the gas-phase dissociation LuOF⁺ → LuF⁺ + O | ωB97M-V//ωB97X-D3(BJ) (remark: not checked against measurements) | dissociation energy at 0 K 3.84 eV
gas-phase dissociation HfCl3(OMe)⁻ → HfCl3 + OCH3⁻ | ωB97M-V//ωB97X-D3(BJ) (remark: not checked against measurements) | dissociation energy at 0 K 4.50 eV